PBE predicts that the (110) surface of WP2 in C2/m (5.8 Å film) (remark: doubtful: it includes the strain energy of another functional's geometry) has an E_surf of 1.3 J m⁻².
PBE predicts that the (110) surface of ZrTiSi4 in F222 (8.5 Å film) (remark: doubtful: it includes the strain energy of another functional's geometry) has an E_surf of 2.0 J m⁻².
PET-OMat-S (machine-learned potential) predicts that the (010) facet of orthorhombic FeCoNi in Imm2, No. 44 (film thickness 5.2 Å) has an E_surf of 2.5 J m⁻².
PET-OMat-S (machine-learned potential) gives the (11-20) surface of Co3Ge2 in P-6m2 (7.8 Å film) an E_surf of 1.4 J m⁻².
PBE gives the (110) facet of tetragonal Hf2Au in I4/mmm, No. 139 (film thickness 6.8 Å) (remark: doubtful: it includes the strain energy of another functional's geometry) an E_surf of 1.9 J m⁻².
PBE gives the (11-20) surface of LaY in R3m (5.5 Å film) an E_surf of 0.9 J m⁻².
SevenNet-l3i5 (machine-learned potential) predicts that the (0001) surface of β-Si3N4 in P63/m (5.8 Å film) has an E_surf of 2.6 J m⁻². When Si3N4 (phase not stated) is measured, the mean surface energy is 1.8 J/m² (clean powder surface).
PBEsol gives the (010) facet of monoclinic HfO2 (film thickness 5.2 Å) an E_surf of 2.7 J m⁻².
PBE gives the (100) facet of orthorhombic PdNiGe2 in Pmn21, No. 31 (film thickness 7.1 Å) an E_surf of 1.2 J m⁻².
r²SCAN predicts that the (010) surface of HgZn5Te6 in Cm (19.5 Å film) has an E_surf of 0.3 J m⁻².
MEAM (force field) gives the (100) facet of monoclinic NiCu5 in C2/m, No. 12 (film thickness 6.1 Å) an E_surf of 1.2 J m⁻².
PBE predicts that the (001) surface of orthorhombic PtSi in Pnma (12.0 Å film) has an E_surf of 1.4 J m⁻².